gaseous IrCp(cod)⁺, doublet, cation of: (1,5-cyclooctadiene)(cyclopentadienyl)iridium | ωB97X-D3(BJ) | zero point energy (ZPE) 7.380 eV
gaseous Rh(thd)(CO)⁺, doublet, cation of: carbonyl(2,2,6,6-tetramethyl-3,5-heptanedionato)rhodium | ωB97X-D3(BJ) | zero point energy (ZPE) 7.992 eV
gaseous Ti(C5Me5), name: (pentamethylcyclopentadienyl)titanium | ωB97X-D3(BJ) (remark: a ground state's spin is unsure) | zero point energy (ZPE) 6.056 eV
gaseous FeI2(CO)2, name: dicarbonyldiiodoiron | ωB97X-D3(BJ) (remark: a ground state's spin is unsure) | zero point energy (ZPE) 0.431 eV | lowest vibrational frequency in the harmonic approximation 36 cm-1 | highest harmonic vibrational frequency 2274 cm-1
gaseous GaMe2(OH), name: hydroxodimethylgallium | ωB97X-D3(BJ) | zero point energy (ZPE) 2.327 eV
gaseous AlF3(NCMe)⁺, doublet, cation of: (acetonitrile)trifluoroaluminium | ωB97X-D3(BJ) | zero point energy (ZPE) 1.494 eV
gaseous Si(NHMe), name: (methylamido)silicon | ωB97X-D3(BJ) | zero point energy (ZPE) 1.485 eV | lowest vibrational frequency in the harmonic approximation 184 cm-1 | highest harmonic vibrational frequency 3580 cm-1
gaseous Si(vinyl)Cl⁻, doublet, anion of: chloro(vinyl)silicon | ωB97X-D3(BJ) | zero point energy (ZPE) 1.155 eV | lowest vibrational frequency in the harmonic approximation 167 cm-1 | highest harmonic vibrational frequency 3202 cm-1
gaseous FeO2⁺, quartet, rearranged, cation of: iron dioxide | ωB97X-D3(BJ) (remark: lacks the spin-orbit correction) | zero point energy (ZPE) 0.132 eV
gaseous B(CF3)⁺, doublet, cation of: (trifluoromethyl)boron | ωB97X-D3(BJ) | zero point energy (ZPE) 0.397 eV | lowest vibrational frequency in the harmonic approximation 228 cm-1 | highest harmonic vibrational frequency 1302 cm-1
gaseous GeCl⁻, triplet, anion of: chlorogermylidyne radical | ωB97X-D3(BJ) | zero point energy (ZPE) 0.018 eV | harmonic vibrational frequency 289 cm-1
gaseous VI3⁻, quartet, anion of: vanadium triiodide | ωB97X-D3(BJ) | zero point energy (ZPE) 0.052 eV
gaseous GeH3(NEt2)⁺, doublet, cation of: (diethylamino)germane | ωB97X-D3(BJ) | zero point energy (ZPE) 4.443 eV
gaseous Fe(CO)4(OH2)⁺, doublet, cation of: aquatetracarbonyliron | ωB97X-D3(BJ) | zero point energy (ZPE) 1.581 eV
gaseous ZnEt⁺, singlet, cation of: ethylzinc | ωB97X-D3(BJ) | zero point energy (ZPE) 1.765 eV | lowest vibrational frequency in the harmonic approximation 226 cm-1 | highest harmonic vibrational frequency 3190 cm-1
gaseous Co(CO)2(NO)(PH3)⁺, doublet, cation of: dicarbonyl(nitrosyl)(phosphine)cobalt | ωB97X-D3(BJ) | zero point energy (ZPE) 1.365 eV
gaseous SnH3(OiPr), name: trihydrido(isopropoxo)tin | ωB97X-D3(BJ) | zero point energy (ZPE) 3.243 eV
gaseous PH2, name: phosphorus dihydride | ωB97X-D3(BJ) | zero point energy (ZPE) 0.373 eV
gaseous CuCl(PH3)⁺, doublet, cation of: chloro(phosphine)copper | ωB97X-D3(BJ) | zero point energy (ZPE) 0.778 eV | lowest vibrational frequency in the harmonic approximation 32 cm-1 | highest harmonic vibrational frequency 2560 cm-1
gaseous SnCl2(NHMe2)⁻, doublet, anion of: dichloro(dimethylamine)tin | ωB97X-D3(BJ) | zero point energy (ZPE) 2.637 eV
gaseous WSF2, name: difluorosulfidotungsten | ωB97X-D3(BJ) | zero point energy (ZPE) 0.155 eV
gaseous NbI⁻, sextet, anion of: niobium monoiodide | ωB97X-D3(BJ) (remark: a ground state's spin is unsure) | zero point energy (ZPE) 0.011 eV | harmonic vibrational frequency 174 cm-1
gaseous GeCl2I2, name: dichlorodiiodogermane | ωB97X-D3(BJ) | zero point energy (ZPE) 0.125 eV | lowest vibrational frequency in the harmonic approximation 68 cm-1 | highest harmonic vibrational frequency 460 cm-1
gaseous La(OH)⁻, doublet, anion of: hydroxolanthanum | ωB97X-D3(BJ) | zero point energy (ZPE) 0.308 eV